Nb5Cr4Al (space group P4/mmm); r²SCAN (remark: metallic, and in good metals electrons carry most of the heat); B/G ratio 3.38; longitudinal sound velocity 5.72 km/s; v_t 2.64 km/s; average acoustic velocity 2.97 km/s; characteristic Debye temperature Θ 357 K; κ_min 0.99 W/m-K
Ti2Ta2NbB6 (space group Cmmm); r²SCAN; 3d orbital population per Ti atom (occupied states) 2.9; Ti 3d-band center vs. E_F (occupied states) -2.22 eV; 5d orbital population per Ta atom (occupied states) 3.9; Ta 5d-band center vs. E_F (occupied states) -2.95 eV; 4d orbital population per Nb atom (occupied states) 4.1; Nb 4d-band center vs. E_F (occupied states) -3.96 eV